Simulation summary

## monoclinic BaLaMnF7 (Pc, monoclinic)
r2SCAN+U results
density: 5.28 g/cm3
E_compound − E_competing phases: 33 meV atom⁻¹

## YRhWO6 (Pna21)
r2SCAN meta-GGA results
density: 7.42 g/cm3
E_compound − E_competing phases: 4 meV atom⁻¹
E_coh per atom: 6.27 eV atom⁻¹